## Ti4N (space group Cmmm)
r²SCAN results
net spin moment: 0.00 μB/atom

## ScTi2Se6 (space group P-31m)
r²SCAN+rVV10 results
theoretical density: 5.00 g/cm³
ΔE vs. competing phases: 59 meV/atom
cohesive energy Ec: 4.72 eV atom⁻¹
density of states at the Fermi level: 0.26 per eV per atom

## NbP2Se7 (space group C2/m), NSP calculation
r²SCAN+rVV10 results
formation energy from the elements: -0.36 eV atom⁻¹

## Y2NiSnSe6 (space group Pbcn)
r²SCAN+rVV10 results
formation energy from the elements: -1.25 eV atom⁻¹

## Mn3Fe (space group Immm)
r²SCAN results
bulk modulus K: 90 GPa

## T2-MgAl2C2 (space group P-3m1), (01-12) slab
r²SCAN+rVV10 results
surface energy σ: 1.94 J m-2

## Cs2SnGeCl6 (space group R3m)
HSEsol results
computed energy gap: 2.37 eV

## Co2Pd5PbSeS (space group I4mm), (001) slab
r²SCAN results
surface energy σ: 0.74 J m-2